A15 Nb₃Ge by SG4 → heat of formation -0.37 eV atom⁻¹
orthorhombic Ti₁₅Al₆Bi₂As [Fmmm, orthorhombic], on the lattice of Ti15In6Bi2As by r²SCAN → calculated E_gap 0.00 eV
monoclinic La₃Ru₂Sn₃ [C2/m, monoclinic] by r2SCAN+SOC → mean atomic volume 26.1 Å³ per atom
Pb7S5Se2 [C2/m], -1.5% biaxial strain in the (001) plane by HSE → mean atomic volume 26.9 Å³ per atom